Simulation summary

HISS run on HfB (space group Cmcm), (001) facet, d_slab = 8.0 Å finished: DOS near EF (about ±0.2 eV) = 0.293 states/eV per atom
r2SCAN+SOC run on Zr4Ag3 (space group I4/mmm) finished: DOS near EF (about ±0.2 eV) = 0.542 states/eV per atom
DFT-r2SCAN run on Nb3MoCN2 (space group Immm), (100) facet, d_slab = 4.4 Å (remark: doubtful) finished: DOS near EF (about ±0.2 eV) = 0.453 states/eV per atom
MS-PBEl run on TaNbCrRu (space group P4mm), (110) facet, d_slab = 4.4 Å finished: DOS near EF (about ±0.2 eV) = 1.101 states/eV per atom, degree of spin polarisation around EF = -36.79 %, largest atomic spin magnetic moment = 2.192 Bohr magnetons
HSE12s run on V5Mo4Rh (space group P4/mmm) finished: DOS near EF (about ±0.2 eV) = 0.524 states/eV per atom
rVV10+SOC run on V, (111) thin film, approximately 8 Å thick, with W on the outermost V sites finished: DOS near EF (about ±0.2 eV) = 1.105 states/eV per atom
r2SCAN+rVV10 run on Y2Ni2Te (space group P-6m2), (11-20) facet, d_slab = 6.0 Å finished: DOS near EF (about ±0.2 eV) = 0.612 states/eV per atom
r2SCAN+D3(BJ) run on Rb2TiF5 (space group Immm), (010) facet, d_slab = 12.6 Å finished: DOS near EF (about ±0.2 eV) = 0.142 states/eV per atom, degree of spin polarisation around EF = 100 %, largest atomic spin magnetic moment = 0.858 Bohr magnetons
DFT-PBEsol run on Nb7Mn6 (space group R-3m), (10-11) facet, d_slab = 12.6 Å finished: DOS near EF (about ±0.2 eV) = 1.313 states/eV per atom, degree of spin polarisation around EF = 10.84 %, largest atomic spin magnetic moment = 3.171 Bohr magnetons
HSEsol run on TaSiC2 (space group Cm) finished: DOS near EF (about ±0.2 eV) = 0.263 states/eV per atom
DFT-r2SCAN run on Sc2HfIr2 (space group P-3m1) finished: DOS near EF (about ±0.2 eV) = 0.550 states/eV per atom
HISS run on V8Cr (space group I4/mmm) finished: DOS near EF (about ±0.2 eV) = 1.159 states/eV per atom